Calculated properties

Formula & Space group & System & Method & Remark & Isotropic ²⁹Si hyperfine coupling a [MHz] & Axial ²⁹Si hyperfine coupling b (A∥ = a + 2b) [MHz] \\
\hline
diamond cubic Si & Fd-3m & Au on Si's site next to interstitial Cr, charge 0, spin 3/2, about C3v symmetry, nucleus: Si with 3 Si at 2.35 to 2.36 Å, 1 Au at 2.50 Å and 1 Cr at 2.69 Å, 2.69 Å from the atom with the most spin, mean of 3 alike & PBEsol on HSE06 geometries & may be spin-contaminated; sensitive to the k-mesh; the isotropic part lacks core polarization & 23.1 & 3.71 \\
4H-SiC & P63mc & Mg on Si's site next to Sc on Si's site, 4H polytype, charge -1, spin 1, on the hexagonal site of Si and the quasi-cubic site of Si, about C1 symmetry, nucleus: Si with 4 C at 1.81 to 1.89 Å, 1.81 Å from the atom with the most spin & hybrid DFT (HSE06) & the ground state is unsure; the isotropic part lacks core polarization & 13.8 & 0.27 \\